Calculated properties

Q: What does r2SCAN+rVV10 give for Zn2Li9 (#12)?
A: The density of electronic states g(E) within roughly 0.4 eV on either side of the Fermi level is 0.375 states/eV per atom.